At the r2SCAN+rVV10 level, the band of the Si-O stretch of OH bonded to Si (mixed with the bend of OH bonded to Si; motion of the slab's own bonds; the higher in wavenumber of 2 such; 2 modes per cell) at the reacting site after the step Hf-O-H* + SiMe3(NMe2) → Hf-O-SiMe3* + HNMe2 (earlier: HfCl4 binds at O-H and loses Cl as HCl, then H2O replaces the grafted group's Cl with OH, releasing HCl (three times)) on α-cristobalite SiO2(101) with 4.9 single silanols per nm² (1.6 nm² cell) (remark: such values missed their lab check in r2SCAN+rVV10; the product may have lower forms) shows an intensity-weighted average harmonic wavenumber of 953 cm^-1. At the HSE06 at r2SCAN's lattice level, O-site F next to H in an interstitial position (F(O)–H(i)) in orthorhombic HfO2 (Pca21) (charge -2, at a 3-fold site of O, C1 symmetry, local vibrational mode: the 3rd highest of 3) shows a harmonic vibrational frequency (96-site supercell, single k-point) of 889 cm^-1. At the rev-vdW-DF2 level, the band of the bend of CH bonded to two C (mixed with the C-C stretch of CH bonded to two C; the 2nd highest in wavenumber of 7 such; one mode per cell) at the reacting site after the step Si-H* + CoCp2 → Si-C5H5* + CoH(C5H5) on Si(100)-(2×1), with one H on each dimer atom (1.2 nm² cell) (remark: the product may have lower forms) shows a harmonic vibrational frequency of 1274 cm^-1. According to rev-vdW-DF2, the band of the antisymmetric C-H stretch of CH3 bonded to three Ru (one mode per cell) at the reacting site after the step AlMe3 → AlMe2* + Me* on Ru(0001) with 0.25 ML of O in hcp hollows, (2×2) (simulation cell of 1.0 nm²) (remark: such values missed their lab check in r2SCAN+rVV10; the product may have lower forms) has a harmonic vibrational frequency of 2969 cm^-1. According to rev-vdW-DF2, the band of the bend of OH bonded to two Zn (the lower in wavenumber of 2 such; one mode per cell) at the reacting site before the step O-SiH3* + H2O → O-SiH2(OH)* + H2 (earlier: SiH3(NiPr2) binds at O-H and loses NiPr2 as HNiPr2) on amorphous InGaZnO4 with 6.9 OH per nm² (1.2 nm² cell) (remark: such values missed their lab check in r2SCAN+rVV10; one small patch, and a learned potential made the glass) has a harmonic vibrational frequency of 704 cm^-1. According to DFT (PBEsol), the band of the antisymmetric Si-N stretch of N bonded to three Si (mixed with the skeletal bend at Si bonded to four N and Si; one mode per cell) at the reacting site after the step N-H* + SiMe3(NMe2) → N-SiMe3* + HNMe2 on NH2/NH-terminated amorphous Si3N4 (4.3 NH2/nm², 4.3 NH/nm²) (simulation cell of 1.2 nm²) (remark: such values missed their lab check in r2SCAN+rVV10; one small patch, and a learned potential made the glass; the product may have lower forms) has a harmonic vibrational frequency of 1061 cm^-1. At the RPBE level, a substitutional As dopant next to O in an interstitial position (As(Ge)–O(i)) in Ge (at the measured lattice, charge +1, C1 symmetry, local vibrational mode: the highest of 2, an asymmetric Ge-O-Ge stretch) shows a harmonic vibrational frequency (64-site supercell, single k-point) of 776 cm^-1. At the DFT (r2SCAN) level, Ga-site B next to a N interstitial (B(Ga)–N(i)) in GaN (charge +1, Cs symmetry, local vibrational mode: the 3rd highest of 8) shows a harmonic frequency of 789 cm^-1 and a harmonic LVM frequency for ¹⁰B instead of ¹¹B at the defect B site of 810 cm^-1.